DFT results

formula & symmetry & case & method & result & observed \\
\hline
monoclinic BaZrTi₂O₇ & C2 & - & HSE06 hybrid DFT & computed minimum direct band gap 5.546 eV & - \\
rhombohedral CaZnGe₂O₆ & R3̄ & - & mBJ & computed minimum direct band gap 5.484 eV & - \\
In2Te3 & Cmc21 & +1% biaxial strain in the (001) plane & HSE12 & computed minimum direct band gap 1.235 eV & unstrained In2Te3 (F-43m): smallest direct gap = 1.14 eV (298 K) \\
rhombohedral HgB₂GeO₆ & R3̄ & - & MS-PBEl & computed minimum direct band gap 2.574 eV & - \\
orthorhombic NaGaTe₂ & Cccm & - & HSEsol & computed minimum direct band gap 1.239 eV & - \\
rhombohedral LaH₂I & R3̄m & - & HSE06+D3(BJ) & computed minimum direct band gap 3.438 eV; mh* (harmonic average over directions) 0.893 m₀ & - \\
CaZn7O8 & P3m1 & - & DFT-LDA & computed minimum direct band gap 1.032 eV & - \\
rhombohedral ScSbSeTe₂ & R3m & - & vdW-DF-cx & computed minimum direct band gap 0.682 eV & - \\
monoclinic Au₂CdSiS₃Se & Cm & - & PBEsol+D3(BJ) & computed minimum direct band gap 0.796 eV & - \\
Cs2N3Br & P4/mbm & - & HSE06 hybrid DFT & computed minimum direct band gap 5.285 eV & - \\
O1-nickel dioxide & - & initially C2/m & DFT-LDA & computed minimum direct band gap 0.955 eV & - \\
Na2InH5 & P4/mmm & - & HSE06 hybrid DFT & computed minimum direct band gap 1.720 eV; mh* (harmonic average over directions) 0.706 m₀ & - \\
monoclinic AgInOS & P2₁/c & at the lattice parameters of AgGaOS & HSE06 hybrid DFT & computed minimum direct band gap 1.318 eV; median of the energy distribution of optical transitions 5.655 eV & - \\
PbMgZn2Te4 & P3m1 & - & HSE06 hybrid DFT & computed minimum direct band gap 2.041 eV; median of the energy distribution of optical transitions 4.910 eV & - \\
rhombohedral SnSe₂ (tin diselenide) & R3̄m & uniaxial [112̄0] strain of +2% & HSE06+D3 & computed minimum direct band gap 1.332 eV; E_strained − E_unstrained 3.064 meV per atom; longitudinal stress in uniaxial tension (+) or compression (−) 1.783 GPa & unstrained SnSe2 (CdI2 type (C6), P-3m1): smallest direct gap = 1.62 eV (direct transition, optical absorption) \\
SiH4 & C2/c & at 2 GPa & r²SCAN-L & computed minimum direct band gap 6.068 eV & - \\